First-principles data

| compound | space group | case | theory | remark | result |
|---|---|---|---|---|---|
| Sc2Pt3Si2 | Pbam | (010) surface, 13.0 Å film | r²SCAN+rVV10 | - | density of electronic states g(E) within roughly 0.2 eV on either side of the Fermi level 0.386 states/eV per atom |
| Nb₂AsP | Imm2, no. 44 | - | r2SCAN | doubtful | density of electronic states g(E) within roughly 0.2 eV on either side of the Fermi level 0.153 states/eV per atom; average Fermi velocity 3.334 10⁵ m/s |